film of Au(111) on polar orthorhombic hafnia-structured HfO₂(100) / r2SCAN+rVV10 (remark: this method failed a lab check: a work of adhesion's change between two substrates) / work of interfacial separation per unit area 0.640 J/m2 / adhesion work (no more than twice the surface energy of the metal) 0.641 J/m2 / θc 118 °
Fm-3m Al(110) on Cmc21 Bi2SiO5(100) / r2SCAN+rVV10 with HSE06 band edges (remark: this method failed a lab check: a barrier's change between two metals on one substrate) / Schottky barrier to the conduction band 0.682 eV / Schottky barrier to the valence band 3.06 eV